| compound | space group | functional | result |
|---|---|---|---|
| ordered CuSb₀.₅As₀.₅ | Amm2, no. 38 | DFT (r2SCAN) | real relative permittivity (n² − k²) at 633 nm -8.7; ε_2 at 633 nm 10 |
| Mg2Pt3Ga2 | R-3m | DFT (r2SCAN) | intensity reflection coefficient at 450 nm 51 %; intensity reflection coefficient at 550 nm 61 %; intensity reflection coefficient at 633 nm 63 %; intensity reflection coefficient at 650 nm 62 % |